Simulation summary

Sn3PbF4Br4 (space group Cm) / DD-RSH-CAM / calculated VBM–CBM gap: 3.64 eV
ScHfZr3 (space group Cm, monoclinic), +0.8% (001) biaxial strain / r²SCAN / V/N: 23.4 Å³/atom
FeCo2PdN (space group P4/mmm, tetragonal), +1.12% shear, axes [110] and [001] / MACE-MPA-0 (machine-learned potential) (remark: without LO-TO splitting) / ω_max(Γ): 421 cm⁻¹
CaBi2SnO6 (space group R3, rhombohedral), +1% [11-20] uniaxial strain, lateral dimensions fixed / HSE06 / calculated VBM–CBM gap: 4.33 eV
CaLaSi2 (space group Pmc21) / WC / calculated VBM–CBM gap: 0.00 eV
Sn2S5 (space group C2/m, monoclinic) / PET-MAD-S 1.6 (machine-learned potential) / V/N: 28.1 Å³/atom
In5P4As (space group I-4m2) / HSE06 / calculated minimum direct band gap: 1.146 eV
Ba2NBr (space group R-3m, rhombohedral) / PET-OMat-S+D3(BJ) (machine-learned potential) / V/N: 29.2 Å³/atom